Calculated properties

With HSE06 on r²SCAN geometries, we obtain for a Ga atom (bonded to 5 O; 3.78 Å from the defect) at interstitial H (charge -1; as H on metal; nearest metals Ga at 1.6 Å, Zn at 2.0 Å, Ga at 2.6 Å, Zn at 3.1 Å and In at 3.2 Å) in amorphous InGaZnO4 of low density (5.53 g/cm³) (remark: such values missed their lab check; a learned potential made the glass; usually not the lowest form at this charge) a quadrupole interaction constant C_Q of the ⁷¹Ga nucleus of 9.9 MHz.